Calculated properties

r²SCAN+rVV10 run on Ca4LaAsTe4 (I4/m, No. 87), point defect Va_Te[0] finished: change of the net moment by a vacancy = 0.93 μB
r2SCAN meta-GGA run on TaCo2Zn (Fm-3m) finished: largest atomic moment = 1.27 μB, magnetisation = 0.00 T, size of the spin polarisation at Fermi level = 0.00 %, lead of parallel spins over the best other order = -72 meV per magnetic atom
r²SCAN+rVV10 run on Cs2TeSe4 (C2/m) finished: volume = 35.1 Å³ per atom
r²SCAN+rVV10 run on Al6O (P3m1, No. 156) finished: density = 2.95 g/cm³, energy above competing phases = 93 meV/atom, cohesive energy = 4.33 eV/atom, states at Fermi level = 0.29 per eV per atom
r²SCAN+rVV10 run on La3NTe (Cmcm, No. 63) finished: formation energy = -1.31 eV per atom
r²SCAN+rVV10 run on Be7P3ON9 (Pmm2, No. 25) finished: density = 3.24 g/cm³, energy above competing phases = 20 meV/atom, cohesive energy = 5.58 eV/atom
r2SCAN meta-GGA run on MgSc2O4(1 0 0) slab (Fd-3m, No. 227) finished: adsorption energy of whole H2 in r2SCAN = -0.12 eV
r²SCAN+rVV10 run on KTl3MnV2TeO12 (P1, No. 1) finished: bulk modulus = 51 GPa